According to harmonic transition-state theory on optB88-vdW//rev-vdW-DF2, the elementary step CH* → C* + H* on Ti$_5$Si$_3$(0001) (Si/Ti-terminated) (remark: the same calculation in rev-vdW-DF2 missed its lab check on barriers; the program warned about an electronic state; an adsorbed atom has sunk below the surface) has a log10 k$_b$ (s⁻¹ per site, unit coverages) at 300 °C of -21.0.

According to harmonic transition-state theory on RPBE//rev-vdW-DF2, NH$_3$* + F* → NH$_2$* + HF* over the Al/Cu-terminated (101) face of theta-CuAl$_2$ has a log10 k$_b$ (s⁻¹ per site, unit coverages) at 300 °C of 10.9.

According to HISS, a carbon dopant on an oxygen site in wurtzite zinc oxide (total spin moment of 3 μB in the +1 charge state and 2 μB in the 0 charge state) (remark: one charge is never the lowest (negative U)) has a mass-weighted lattice relaxation ΔQ between the +1 and 0 charge states of 3.40 amu^½ Å and a largest single-atom relaxation between charge states +1 and 0 of 0.19 Å.

According to HSE06 hybrid DFT, a titanium dopant on a hafnium site neighboring a carbon dopant on an oxygen site in baddeleyite-type hafnium oxide (charge -1, spin 1/2, on the O site with 4 Hf at a mean 2.20 Å, about C1 symmetry, nucleus: O with 3 Hf at 2.11 to 2.18 Å and 1 Ti at 2.31 Å, 2.55 Å from the atom with the most spin) (remark: this charge is never the stable one) has an a$_{iso}$(¹⁷O) of -28.3 MHz, an A$_{dip}$(¹⁷O) (A∥ = A$_{iso}$ + 2A_dip) of -10.2 MHz, a ¹⁷O quadrupolar coupling constant C$_Q$ of -1.22 MHz, an EFG asymmetry parameter η of 0.33, a Voronoi spin population of the atom of 0.063 electrons and a local s-channel spin population (PAW-sphere projection) of 0.004 electrons.

According to PBEsol on r²SCAN geometries, an osmium dopant on a nitrogen site in ditantalum nitride (Ta$_2$N) (space group P$\bar{3}$1m, trigonal) (lowest-energy inequivalent site) (remark: not checked against measurements) has an E$_{sol}$(Os) vs. bulk Os and N$_2$ of 8.36 eV.

According to RPBE + harmonic transition-state theory on rescaled rev-vdW-DF2 geometries and vibrations, out-diffusion of hydrogen at the (110) face of molybdenum (H coverage 10.7 nm⁻² (6 atoms/cell), the most weakly held atom returning from its lowest-energy site at depth ≤2.15 Å to its lowest-energy surface site, the rest remaining adsorbed, no tunneling) (remark: not checked against measurements; rough, as the saddle is mainly a motion of other atoms; the saddle leads to a state with another adatom moved) has a common logarithm of the first-order rate constant (s⁻¹) at 200 °C of 13.0, a common logarithm of the first-order rate constant (s⁻¹) at 300 °C of 13.1 and a common logarithm of the first-order rate constant (s⁻¹) at 400 °C of 13.1.

According to r²SCAN+rVV10, an O atom (bonded to Si and Ge of the surface) of reacted RuO4 (split into O2Ru (on Ge and Si), O (on Ge and Si) and O (on Si)) on Si$_{0.5}$Ge$_{0.5}$(100)-(2×1) slab whose dimer atoms each carry one Cl (adsorbed at a surface density of 0.82 × 10¹⁴ per cm²) (remark: one random arrangement of the alloy; other products may be lower) has an adsorbate–surface O–Si bond length of 1.62 Å, an adsorbate–surface O–Ge bond length of 1.80 Å and a height above the topmost non-hydrogen atom of the adsorbate-free surface of -1.4 Å.

At the HISS level, a silicon dangling bond back-bonded to three oxygen atoms near the interface of SiO$_2$ with Si$_{0.5}$Ge$_{0.5}$(001) coherently strained to Si (3.6 Å into the amorphous SiO2 from interface 2, total charge 0, reaction: Si-F + H2O → Si-OH + HF) (remark: one path at one site in one model; the products have a lower arrangement; not checked against measurements) shows an energy of the final state with respect to the neutral passivated site alone and a free H$_2$O molecule of 0.58 eV.

According to PBEsol on HSE06 geometries, interstitial Ru in α-Al2O3 (space group R-3c) (charge 0, spin 1, about S6 symmetry, nucleus: Al with 6 O at 1.84 to 1.98 Å, 3.69 Å from the atom with the most spin, mean of 6 alike) (remark: the ground state is unsure) has a ²⁷Al C$_Q$ of -5.10 MHz and a Voronoi spin population of the atom of 0.003 electrons.

According to PBEsol ΔSCF on HSE06 geometries, a C atom (bonded to 2 H at 1.09 Å and 2 Si at 1.94 to 1.96 Å; bonded to the added H; 1.3 Å into the amorphous SiO2 from the interface at the Si face (0001) of 4H-SiC) at interstitial H (charge +1; 1.5 Å into the amorphous SiO2 from the interface at the Si face (0001) of 4H-SiC) in a stack of nitrided SiO2 on the polar faces of 4H-SiC (remark: atoms' shifts narrowly missed their lab check; one small model of the interface; includes a wider rearrangement of the stack; atoms move off their sites) has a C 1s core-level shift (CLS) referenced to the same atom in the defect-free cell of 0.46 eV, a C 1s binding-energy shift excluding final-state screening, vs. the same atom with no defect of -0.35 eV and a ΔE$_B$^final(C 1s), screening term only, vs. the same atom without the defect of 0.81 eV.

At the LAK on r²SCAN geometries level, an In atom (bonded to 5 O; 2.98 Å from the defect) at interstitial H (charge +1; as a hydroxyl; nearest metals Zn at 2.5 Å, In at 2.6 Å, Zn at 2.6 Å, Zn at 2.6 Å and In at 3.0 Å) in non-crystalline In-Zn oxide of metal composition In:Zn = 1:2 (remark: such values missed their lab check, which had only other elements; a learned potential made the glass; includes a lasting rearrangement of the glass) shows a QCC C_Q for In-115 of 158 MHz.

At the harmonic transition-state theory on rev-vdW-DF2 level, the reaction SiH3N(CH3)2* → N(CH3)2* + SiH3* on Co/Si-terminated CoSi(100) precovered with 3.4 CH2CHCH2 per nm² (1.17 nm² cell) (remark: this method missed its lab check on clean surfaces' barriers; an adsorbed state may be short-lived; it may split as it lands; the layer rearranges into a higher form than its reference, and a lower one may exist; only an estimate, as no saddle converged; may be too fast, as any rise to the separated fragments isn't counted) shows a base-10 logarithm of the forward reaction rate constant in s⁻¹ at 200 °C of -3.8, a base-10 logarithm of the forward reaction rate constant in s⁻¹ at 300 °C of -1.0 and a base-10 logarithm of the forward reaction rate constant in s⁻¹ at 400 °C of 0.9.

According to r²SCAN with semicore states, an O atom (bonded to 3 Ga at 1.88 to 1.98 Å) in amorphous In-Ga oxide (In:Ga = 1:5) (defect-free, quenched sample 7) (remark: such values missed their lab check; a learned potential made the glass) has a ¹⁷O quadrupole coupling C_Q (eQV_zz/h) of 4.04 MHz.

At the r²SCAN+rVV10 level, the band of the bend of OH bonded to Si (mixed with the Si-O stretch of OH bonded to Si; motion of the slab's own bonds; 2 modes per cell) at the reacting site before the step Mo(CO)6 → Mo(CO)5* + CO on Q³ α-cristobalite SiO$_2$(101) surface (4.9 SiOH nm⁻²) (computational cell 1.6 nm² in area) shows a contrib. of named motion to band of 62 %.

According to r2SCAN meta-GGA, the recoil ejection of Ge from the surface of bare Ge(111), with adatoms and rest atoms (2×2) (outward kick perpendicular to the surface on the top-layer Ge that is the highest atom, 4 Ge-Ge surface bonds, 1.66 nm² supercell at 0 K) (remark: this method missed its lab check on differences between elements' cohesive energies) has a frozen-geometry removal energy E$_{rem}$ of neutral Ge of 4.91 eV.

At the r2SCAN meta-GGA level, an O atom (bonded to 2 Ga and 1 Zn; 3.20 Å from the defect) at an O vacancy holding two H (charge +2; as one H on metal and a hydroxyl; the missing O was bonded to 4 Zn; nearest metals Zn at 1.9 Å, Zn at 2.0 Å, Zn at 2.4 Å, Zn at 2.7 Å and Zn at 3.5 Å) in non-crystalline Ga-Zn oxide of metal composition Ga:Zn = 1:5 (remark: not checked against measurements; a learned potential made the glass; without the cell's charged background, about 0.2 eV higher per unit of positive charge; with the core hole its sign may differ) shows an O 1s BE shift (initial state only) vs. mean O BE of the defect-free film of 0.90 eV and an initial-state chemical shift of the O 1s XPS binding energy from the same atom's defect-free value of 0.26 eV.

At the LAK on r²SCAN geometries level, P-doped InAs (F-43m, 5.6×10²⁰ cm⁻³, 3.12% of As sites substituted) (neutral dopants in a periodic supercell, lattice constants fixed at the undoped r2SCAN+rVV10 values, without SOC) (remark: not checked against measurements) shows a number of free charge carriers in the host bands per impurity atom of 0.00.

At the DD-PBE0 on HSE06 geometries level, Ge on Y's site next to interstitial O in cubic Y2O3 (space group Ia-3) (charge +2, spin 1/2, on the Y site with 6 O at a mean 2.28 Å, about C1 symmetry, nucleus: Y with 7 O at 2.23 to 2.54 Å, 2.26 Å from the atom with the most spin) (remark: the isotropic part lacks core polarization) shows an isotropic HFCC of ⁸⁹Y of 5.84 MHz and an Y-89 axial HFCC b (A∥ = a$_{iso}$ + 2b) of 0.22 MHz.

According to transition-state theory with Eckart tunneling on ωB97M-V//ωB97X-D3(BJ), the gas-phase reaction MoCp2 + SiH3NHSiH3 → MoH(N(SiH3)2)Cp2 (second reactant: a molecular model of an imide bridge; surface modeled: silicon nitride) (remark: not checked against measurements; needs a change of spin, so may be far slower; another path, which needs no crossing of spins, may set the rate) has a log10 of the high-pressure rate constant k$_∞$ (cm³ molecule⁻¹ s⁻¹) on the singlet potential energy surface at T = 100 °C of -23.9, a log10 of the high-pressure rate constant k$_∞$ (cm³ molecule⁻¹ s⁻¹) on the singlet potential energy surface at T = 200 °C of -22.3, a log10 of the high-pressure rate constant k$_∞$ (cm³ molecule⁻¹ s⁻¹) on the singlet potential energy surface at T = 300 °C of -21.2 and a log10 of the high-pressure rate constant k$_∞$ (cm³ molecule⁻¹ s⁻¹) on the singlet potential energy surface at T = 400 °C of -20.3.

According to HSE06 ΔSCF on r²SCAN geometries, a Ga atom (neighbours O at 1.81, 1.86 and 1.86 Å; H at 1.69 Å; nearest metal Ga at 3.01 Å; 1.69 Å from the defect) at an O vacancy holding one H (charge +1; as H on metal; the missing O was bonded to 3 Ga; nearest metals Ga at 1.8 Å, Ga at 1.9 Å, Ga at 2.8 Å, Ga at 3.5 Å and Ga at 3.7 Å) in non-crystalline Ga-Zn oxide of metal composition Ga:Zn = 2:1 (remark: not checked against measurements; a learned potential made the glass; includes a lasting rearrangement of the glass; without the cell's charged background, about 0.2 eV higher per unit of positive charge) has a Ga 2p chemical shift in binding energy, referenced to the average of all Ga sites in the defect-free film of 0.67 eV.

According to G0W0@ωB97X-D3(BJ)//ωB97X-D3(BJ), gaseous Fe(acac)3 (name: tris(acetylacetonato)iron) (remark: not checked against measurements) has a binding energy of occupied level 1, counted from the highest, with levels of like energy grouped of 8.4 eV, a binding energy of occupied level 2, counted from the highest, with levels of like energy grouped of 8.9 eV, a binding energy of occupied level 3, counted from the highest, with levels of like energy grouped of 9.2 eV, a binding energy of occupied level 4, counted from the highest, with levels of like energy grouped of 9.7 eV, a binding energy of occupied level 5, counted from the highest, with levels of like energy grouped of 10.6 eV and a binding energy of occupied level 6, counted from the highest, with levels of like energy grouped of 10.9 eV.

At the rev-vdW-DF2 on r²SCAN+rVV10 geometries level, the reaction Si-O + H2O → Si-OH + H-O of one molecule with one Si-O bond in a-TiSi$_2$O$_6$ (at one 1.61 Å bond of the attacked SiO4 unit, selected for low transition-state energy, the leaving O bound to 1 Si and 2 Ti at 111° and 138° from the bond) (remark: the same calculation in r2SCAN+rVV10 missed its lab check on reaction energies; a learned potential made the glass; other bonds change too; the search is unsure in glasses with a metal; the attacked bond doesn't fully break; counted from a lower form of the glass) shows an energy of the product minus that of the free molecule plus the empty glass of -0.43 eV.

At the r2SCAN meta-GGA level, hydrogen interstitial defect in amorphous In-Sn-Zn oxide of metal composition In:Sn:Zn = 1:1:1 (N = 150 atoms, sample 6, E$_F$ − E$_{CBM}$ = 0, with respect to ½H$_2$) (remark: a learned potential made the glass; not checked against measurements; the trap may ionise in a larger cell) shows a formation energy of a hydroxyl with two nearby trapped electrons at the most stable site in charge state -1 of 0.34 eV.

At the r²SCAN+rVV10 level, the band of the rock of CH3 bonded to Si (the 3rd highest in wavenumber of 3 such; one mode per cell) at the reacting site after the step SiHMe3 → SiMe3* + H* on bare Ir(111) (1.0 nm² cell) (remark: not checked against measurements; the product may have lower forms) shows an infrared band strength per cell for out-of-plane polarisation of 0.0 km/mol.

According to PBE0-D3(BJ)//ωB97X-D3(BJ), the gas-phase ligand exchange Co(acac)2 + SiCl4 → Co(acac)Cl + SiCl3OC(CH3)(CHC(CH3)(O)) (acac: acetylacetonate) (remark: not checked against measurements) has a transition-state enthalpy at 298 K relative to the separated reactants, quartet path, step 1 of 2 of 31.8 kJ mol⁻¹.

According to PBEsol on rescaled r²SCAN geometries, an additional O atom in a-Ir$_{45}$Ta$_{55}$ (single cell, most stable site, neighbours Ta 2.10, 2.12, 2.16, 2.23, 2.50 Å, no ZPE) (remark: not checked against measurements; the glass itself settled at a site, which makes this unsure; a most stable site has a host atom moved to another place, and a lower one may have been missed; a learned potential made the glass) has a solution energy E$_s$ per dissolved atom at the energetically preferred site, from O$_2$ gas (spin S = 1) of -4.12 eV.

At the r2SCAN meta-GGA level, germanium telluride (GeTe) (space group R3m, rhombohedral) (polar rhombohedral structure, in biaxial tension in (11-20), equal strains in the plane, free along its normal) shows a ΔV/V$_0$ at 0.8% biaxial strain of 1.3 %, a ΔV/V$_0$ at 2% biaxial strain of 3.2 %, a ΔV/V$_0$ at 4% biaxial strain of 6.4 % and a ΔV/V$_0$ at 6% biaxial strain of 9.5 %.

According to harmonic transition-state theory on r²SCAN+rVV10//rev-vdW-DF2, Al(CH$_3$)$_3$Cl* + NiCl* → Al(CH$_3$)$_2$Cl* + Ni(CH$_3$)Cl* on Ni(111) (remark: the same calculation in rev-vdW-DF2 missed its lab check on barriers; a bond is so stretched that an adsorbate may be little more than its pieces; the path may rise further; the path may not begin at the reactant's pose; only an estimate, as no saddle converged) has a log10 of the forward rate constant in s⁻¹ at 200 °C, per site at unit coverages of 12.7, a log10 of the forward rate constant in s⁻¹ at 300 °C, per site at unit coverages of 12.6 and a log10 of the forward rate constant in s⁻¹ at 400 °C, per site at unit coverages of 12.6.

At the r²SCAN+rVV10 level, (0001)-oriented wurtzite Al$_{0.86}$Sc$_{0.14}$N between shorted (111)-oriented rhodium electrodes (abrupt-interface single-domain slab with 8 cation planes, minority cations forming ordered zigzag chains, film lattice imposed in plane on fcc Rh, polarization directed toward higher plane numbers) (remark: not checked against measurements) shows an out-of-plane polar off-centering of cations relative to anions in cation plane 7 of 0.57 Å and an out-of-plane polar off-centering of cations relative to anions in cation plane 8 of 0.60 Å.

According to r²SCAN+rVV10, a Sn atom (in C6H18N3Sn; bonded to 3 N, and to O of the surface) of the adsorbed product of the step O-H* + Sn(NMe2)4 → O-Sn(NMe2)3* + HNMe2 on Si(100)-(2×1), with one OH and one H on each dimer, and every OH on the same side of the row (coverage 0.85 per nm²) (remark: the surface is metastable, as it has a lower form; the product may have lower forms) has a length of the shortest tin–nitrogen bond of 2.00 Å, a longest Sn–N bond of 2.07 Å, an adsorbate–surface Sn–O bond length of 1.96 Å and a height above the topmost non-hydrogen atom of the adsorbate-free surface of 1.8 Å.

According to LAK with a full core hole on r²SCAN geometries, an O atom (neighbours Ga at 2.00 Å (which has 5 O), Zn at 2.10 Å (4 O), In at 2.14 Å (5 O), In at 2.43 Å (6 O); 1.91 Å from the defect) at an O vacancy (charge +2; the missing O was bonded to 2 In and 2 Ga; nearest metals Ga at 2.0 Å, Ga at 2.3 Å, In at 2.5 Å, In at 2.5 Å and Ga at 3.0 Å) in non-crystalline InGaZnO$_4$ formed by cooling at 3 kelvin per picosecond (spectrum broadened by 1 eV, photon energies calibrated using the experimental ZnO peak) (remark: such values missed their lab check; a learned potential made the glass) has a leading-edge position of the O K-edge XAS at σ$_{abs}$ = 0.25 Mb of 531.56 eV, an O K-edge XAS centroid (528–548 eV) of 538.15 eV, a location of the 1st of 2 maxima in the O K-edge absorption cross-section of 534.3 eV and an energy of the 2nd of 2 peaks in the O K-edge XANES of 537.9 eV.

According to RPBE+D4, S diffusion along the coincidence interface of Ir(111) with two sheets of graphene (13:16 coincidence cell, 13.9° rotation, graphene strained -0.5% and -0.5%) (remark: the same calculation in r2SCAN missed its lab check; an idealized interface) has an E$_m$(S_i) along [$\bar{1}$01], interstitial or interstitialcy of 0.85 eV and an E$_m$(S_i) along [1$\bar{2}$1], interstitial or interstitialcy of 0.85 eV.